Simulation summary

According to r2SCAN meta-GGA, F bound to the Ti vacancy in titanium monosilicide (space group Pnma) (F next to 3 Ti and 3 Si) has a net Bader charge of fluorine of -0.84 e and a QTAIM atomic basin volume of F of 10.1 Å³.
At the r2SCAN meta-GGA level, a single F atom inserted into amorphous TaN (in one cell, at the highest saddle of the easiest endless path, with nearby atoms Ta 2.10, Ta 2.10, Ta 2.20, Ta 2.32 Å away) (remark: a learned potential made the glass) shows a QTAIM charge on F of -0.84 e, an approximate partial atomic volume of fluorine of 8.8 Å³ and a largest shift in a host atom's position (one nitrogen atom) of 0.44 Å.
According to r2SCAN meta-GGA, the F_i–V_Ca complex in calcium difluoride (space group Fm-3m) (charge -1) has a Bader charge of one F atom 0.0 Å from the defect center of 0.07 e, a Bader charge of one F atom 1.4 Å from the defect center of -0.13 e, a mean Bader charge per atom for 3 F atoms lying 2.6 Å from the defect center of -0.82 e, a mean Bader charge per atom for 3 F atoms lying 2.7 Å from the defect center of -0.82 e, a Bader charge of one F atom 2.9 Å from the defect center of -0.82 e and a Bader charge of one Ca atom 3.6 Å from the defect center of 1.68 e.
At the r²SCAN on r²SCAN+rVV10 geometries level, an F atom (in a molecule with no bond to the surface; bonded to Cl; F-Cl 1.70 Å) of intact adsorbed ClF3 on Ru(0001)-p(2×2)-O (θ = 1/4, hcp sites) (coverage 0.99 per nm²) (remark: partly dissociated, with a bond stretched by over 18%; at best metastable, as a reacted form is lower; a charge-transfer final state, so the main line may lie higher) shows a net Bader charge of the core-ionized fluorine atom, core-hole charge included of 0.03 e and a screening electrons gained by the adsorbate with the core hole (Bader count, which overstates charge transfer) of 1.00.
According to r²SCAN on r²SCAN+rVV10 geometries, an F atom (bonded to Ge) of intact adsorbed GeF4 on clean Cu(111) (coverage 1.14 per nm²) (remark: at best metastable, as a reacted form is lower) has a F Bader charge (ground state) of -0.69 e, a net Bader charge of the core-ionized fluorine atom, core-hole charge included of 0.01 e and a screening electrons gained by the adsorbate with the core hole (Bader count, which overstates charge transfer) of 0.59.
According to r2SCAN meta-GGA, F bound to the Ni vacancy in nickel monosilicide (space group Pnma) (F next to 2 Si) has a net Bader charge of fluorine of -0.99 e and a QTAIM atomic basin volume of F of 9.6 Å³.
According to r²SCAN on r²SCAN+rVV10 geometries, an F atom (bonded to 3 Mo of the surface) of the adsorbed product of the step WF6 → WF5* + F* on O(2×1)/Mo(110) with threefold-hollow adsorption at θ_O = 0.5 (coverage 0.89 per nm²) (remark: the product may have lower forms) has a F Bader charge (ground state) of -0.70 e, a net Bader charge of the core-ionized fluorine atom, core-hole charge included of -0.06 e and a screening electrons gained by the adsorbate with the core hole (Bader count, which overstates charge transfer) of 0.39.
According to r²SCAN on r²SCAN+rVV10 geometries, an F atom (bonded to Si of the surface) of reacted F2 (split into F (on Si) and FHO (with OH from the slab, with no bond to the surface)) on SiO2(101) (α-cristobalite, single SiOH: 4.9 nm⁻²) (coverage 0.61 per nm²) (remark: other products may be lower) has a F Bader charge (ground state) of -0.84 e, a net Bader charge of the core-ionized fluorine atom, core-hole charge included of 0.00 e and a screening electrons gained by the adsorbate with the core hole (Bader count, which overstates charge transfer) of 0.15.
At the r²SCAN on r²SCAN+rVV10 geometries level, an F atom (bonded to Nb; accepting an H bond from O; one of 5 alike) of intact adsorbed NbF5 on (0001)-oriented α-Al2O3 with its surface hydroxylated to 15.3 bridging OH per nm² (coverage 0.73 per nm²) (remark: a bond of the surface opens; less sure, as electrons probably drifted into a level that the hole pulls down) shows a net Bader charge of the core-ionized fluorine atom, core-hole charge included of 0.03 e and a screening electrons gained by the adsorbate with the core hole (Bader count, which overstates charge transfer) of 0.17.
According to r²SCAN on r²SCAN+rVV10 geometries, an F atom (bonded to W; one of 6 alike) of gaseous tungsten hexafluoride (WF6) (isolated molecule) has a F Bader charge (ground state) of -0.57 e and a net Bader charge of the core-ionized fluorine atom, core-hole charge included of 0.07 e.
According to r²SCAN on r²SCAN+rVV10 geometries, an F atom (bonded to 2 W of the surface) of reacted ClF3 (split into Cl (on W) and 3 × F (on W)) on clean W(110) (coverage 0.88 per nm²) (remark: other products may be lower) has a F Bader charge (ground state) of -0.73 e, a net Bader charge of the core-ionized fluorine atom, core-hole charge included of -0.06 e and a screening electrons gained by the adsorbate with the core hole (Bader count, which overstates charge transfer) of 0.36.
At the r²SCAN on r²SCAN+rVV10 geometries level, an F atom (in C5H3F6O2; bonded to C; one of 6 alike) of reacted hexafluoroacetylacetone (enol) (turned into C5H3F6O2 (with H from the slab, on Si)) on H/Si(111) (1 ML, one H on each top Si) (coverage 0.87 per nm²) (remark: other products may be lower) shows a F Bader charge (ground state) of -0.66 e, a net Bader charge of the core-ionized fluorine atom, core-hole charge included of 0.07 e, a screening electrons gained by the adsorbate with the core hole (Bader count, which overstates charge transfer) of 0.07 and a peak-to-peak variation of the initial-state fluorine 1s shift among like atoms of 0.30 eV.
At the r²SCAN on r²SCAN+rVV10 geometries level, an F atom (bonded to C; one of 4 alike) of gaseous carbon tetrafluoride (CF4) (isolated molecule) shows a F Bader charge (ground state) of -0.66 e and a net Bader charge of the core-ionized fluorine atom, core-hole charge included of 0.09 e.
According to r²SCAN on r²SCAN+rVV10 geometries, an F atom (bonded to B; accepting an H bond from O; one of 2 alike) of intact adsorbed BF3 on 4H-SiC(0001), with one OH on each top Si atom (coverage 1.02 per nm²) (remark: an idealized termination) has a F Bader charge (ground state) of -0.84 e, a net Bader charge of the core-ionized fluorine atom, core-hole charge included of -0.02 e and a screening electrons gained by the adsorbate with the core hole (Bader count, which overstates charge transfer) of 0.11.
According to r2SCAN meta-GGA, a single F atom inserted into amorphous MoN (in one cell, at the highest saddle of the easiest endless path, with nearby atoms Mo 2.06, Mo 2.07, Mo 2.14, N 2.21, N 2.23, N 2.33, Mo 2.51 Å away) (remark: a learned potential made the glass) has a QTAIM charge on F of -0.76 e, an approximate partial atomic volume of fluorine of 8.1 Å³ and a largest shift in a host atom's position (one molybdenum atom) of 0.29 Å.
According to r²SCAN on r²SCAN+rVV10 geometries, an F atom (bonded to Si, and to Al of the surface) of intact adsorbed SiMe3F on clean NiAl(110) slab (coverage 1.08 per nm²) has a F Bader charge (ground state) of -0.94 e.
At the r²SCAN on r²SCAN+rVV10 geometries level, an F atom (in C4F5; bonded to C, and to Hf of the surface) of reacted hexafluorobutadiene (split into C4F5 (on Hf and O) and F (on Hf)) on clean m-HfO2(-111) (coverage 0.76 per nm²) (remark: other products may be lower) shows a F Bader charge (ground state) of -0.66 e, a net Bader charge of the core-ionized fluorine atom, core-hole charge included of 0.02 e and a screening electrons gained by the adsorbate with the core hole (Bader count, which overstates charge transfer) of 0.13.
According to r²SCAN on r²SCAN+rVV10 geometries, an F atom (bonded to Si of the surface; accepting an H bond from N) of reacted MoF6 (split into F5H2MoN (with NH2 from the slab, with no bond to the surface) and F (on Si)) on β-Si3N4(0001) with 6.0 NH2 and 6.0 NH per nm² (coverage 0.67 per nm²) (remark: other products may be lower) has a F Bader charge (ground state) of -0.86 e, a net Bader charge of the core-ionized fluorine atom, core-hole charge included of -0.05 e and a screening electrons gained by the adsorbate with the core hole (Bader count, which overstates charge transfer) of 0.12.
According to r²SCAN on r²SCAN+rVV10 geometries, a surface F atom (bonded to Al; level with the adsorbate-free surface's top heavy atom; one of 5 alike) beside reacted AlCl3 (split into AlCl2 (on Al and F) and Cl (on Al)) on AlN(0001), with three F for every four top Al atoms (coverage 1.00 per nm²) (remark: the slab has an unscreened polarization field; other products may be lower) has a F Bader charge (ground state) of -0.85 e, a net Bader charge of the core-ionized fluorine atom, core-hole charge included of -0.01 e and a peak-to-peak variation of the initial-state fluorine 1s shift among like atoms of 0.42 eV.
According to r²SCAN on r²SCAN+rVV10 geometries, an F atom (bonded to Mo; 3.9 Å above the adsorbate-free surface's top heavy atom) of intact adsorbed MoF6 on clean TiN(100) slab (coverage 0.86 per nm²) has a F Bader charge (ground state) of -0.61 e, a net Bader charge of the core-ionized fluorine atom, core-hole charge included of 0.02 e and a screening electrons gained by the adsorbate with the core hole (Bader count, which overstates charge transfer) of 0.83.
At the r²SCAN on r²SCAN+rVV10 geometries level, an F atom (bonded to Al and Ru of the surface) of reacted MoF6 (split into F5Mo (on Al and Ru) and F (on Al and Ru)) on clean RuAl(110) slab (coverage 1.00 per nm²) (remark: other products may be lower) shows a F Bader charge (ground state) of -0.83 e, a net Bader charge of the core-ionized fluorine atom, core-hole charge included of -0.11 e and a screening electrons gained by the adsorbate with the core hole (Bader count, which overstates charge transfer) of 0.33.
At the r²SCAN on r²SCAN+rVV10 geometries level, an F atom (bonded to 2 Zn of the surface) of reacted F2 (split into F (on Ga and Zn) and F (on Zn)) on pristine surface of amorphous InGaZnO4 (coverage 0.86 per nm²) (remark: one small patch, and a learned potential made the glass; other products may be lower) shows a F Bader charge (ground state) of -0.76 e, a net Bader charge of the core-ionized fluorine atom, core-hole charge included of -0.03 e and a screening electrons gained by the adsorbate with the core hole (Bader count, which overstates charge transfer) of 0.26.
According to r²SCAN on r²SCAN+rVV10 geometries, an F atom (in CF; bonded to C) of reacted CF2 (split into CF (on Co and Si) and F (on Si)) on bare CoSi2(111) slab whose topmost trilayer is Si–Co–Si (coverage 0.91 per nm²) (remark: other products may be lower) has a F Bader charge (ground state) of -0.67 e, a net Bader charge of the core-ionized fluorine atom, core-hole charge included of -0.01 e and a screening electrons gained by the adsorbate with the core hole (Bader count, which overstates charge transfer) of 0.62.
According to r2SCAN meta-GGA, the F_O–Cu_Zn complex in B4 zinc monoxide (charge 0, atom: F with 3 Zn at 2.06 to 2.08 Å, part of the defect) has a net Bader charge on F in the ground state of -0.80 e.